Simulation summary

SevenNet-0 (machine-learned potential) gives TlCsI3 (#221) an energy of formation of -1.0 eV/atom.